DFT results

the step in which adsorbed CH3C(C)CHC(C)CH3 and adsorbed O react to give adsorbed CH3C(C)CHC(C)CH2 and adsorbed OH on Ru(0001) was studied in rev-vdW-DF2 (remark: this method missed its lab check; the barrier may be too low, as DFT didn't follow the whole path), where its activation energy relative to the separately adsorbed reactants equals 1.68 eV.
the reaction MoCl4* + Si* → MoCl3* + SiCl* on Mo(321) was studied in optB88-vdW//rev-vdW-DF2 (remark: the same calculation in rev-vdW-DF2 missed its lab check; close to its periodic image, so may depend on the cell's size; a reactant or product has no intact minimum), where its activation energy relative to the separately adsorbed reactants equals 1.43 eV.